Simulation summary

| crystal | system | method | remark | result |
|---|---|---|---|---|
| transition state of the gas-phase silylation CoCp(CO)2 + SiH4 → Co(SiH3)(CO)2 + CpH | on the triplet potential energy surface | ωB97X-D3(BJ) | - | length of the developing hydrogen–carbon bond 1.47 Å; BO_Mayer(H–C) of the forming bond 0.38 |
| a-InGaZnO4 | H atom (neighbours Zn at 1.73 Å (which has 4 O); nearest O at 2.42 and 2.46 Å) with the most spin in its sphere at interstitial H (charge 0; as H on metal; nearest metals Zn at 1.7 Å, Zn at 2.7 Å, Zn at 2.8 Å, Ga at 2.9 Å and Zn at 3.0 Å) | HSE06 on r²SCAN geometries | a learned potential made the glass; this form is never the stable one in HSE06 | s-orbital spin population in the atom's PAW sphere 0.292 electrons |